Simulation summary

With HSE06, we obtain for AgCuCl6 (P-1, no. 2) a maximum absolute local magnetic moment on Cu (atomic-sphere integration) of 0.64 μB, a maximum absolute local magnetic moment on Ag (atomic-sphere integration) of 0.39 μB and a maximum absolute local magnetic moment on Cl (atomic-sphere integration) of 0.19 μB.
Calculations on Nb5Mn4Fe (P4/mmm, no. 123) with r2SCAN yield a formation energy per atom of 0.03 eV/atom.
Calculations on Sc2HfZn3 (P-3m1, no. 164) with r2SCAN yield an unsigned quadrupole coupling constant (QCC) of Hf of 483 MHz and a position of the highest-frequency peak in the hafnium NQR spectrum of 103 MHz.
With HSE06, we obtain for Rb2AgH3 (Fmmm, no. 69) a calculated smallest valence-to-conduction band separation at the same k-point of 2.71 eV and a calculated electronic band gap Eg with SOC included of 2.29 eV.